Calculated properties

Crystal; Space group; Functional; Result
Sc4PTe2Se; P2/m; DFT-r2SCAN; "stiffness matrix element C11 140 GPa; stiffness matrix element C12 41.0 GPa; stiffness matrix element C13 50.8 GPa; stiffness matrix element C22 144 GPa; stiffness matrix element C23 52.6 GPa; stiffness matrix element C33 137 GPa"
Sc2RhGa2; C2/m; DFT-r2SCAN; V/N 18.3 A^3/atom